Calculated properties

crystal  space group  case  functional  remark  result
Ca2BiO4  Fd-3m, No. 227  -  HSE  -  DOS near EF (about ±0.4 eV) 0.334 states/eV per atom
SrRhF6(11-20) slab  R-3m, No. 166  10.8 Å thick  HSE  -  theoretical energy gap 1.35 eV
cubic perovskite CsVF3  -  neutral F self-interstitial (F_i), 30-atom supercell, elemental reference states  r²SCAN  -  energy of formation -1.24 eV
Sc2Co3Ga(10-10) slab  P6_3/mmc, No. 194  12.9 Å thick  PET-OMat-S (machine-learned potential)  -  surface energy γ 1.76 J m⁻²
CaSn2S5  Pmmn, No. 59  two-dimensional crystal, 1L  r²SCAN+D3(BJ)  -  me* 0.32 mₑ
Sr2InGa3O8  R-3m, No. 166  -  r²SCAN  -  me* 0.30 mₑ
Bi2Se2Te  -  S incorporated on the Se sublattice (S_Se) (3-fold site) in a sheet, doped with 7.14% sulfur  BLYP  doubtful  E_vac − E_CBM 4.10 eV
CsBr3  Pnma  -  r²SCAN+rVV10  -  volume 37.9 Å3/atom
Zr2VCo2Cu  C2/m, No. 12  -  AM05  -  volume 14.2 Å3/atom
HfCo6As4  P-6m2, No. 187  -  r²SCAN  -  DOS near EF (about ±0.4 eV) 0.710 states/eV per atom
Fe6AlGe  P4/mmm, No. 123  As incorporated on the Ge sublattice (As_Ge), site fraction 1/4  GGA-PBEsol  -  energy of substitution 0.37 eV
Y2OBr2  C2/m, No. 12  two-dimensional crystal, 1L  rVV10  -  work function φ 4.46 eV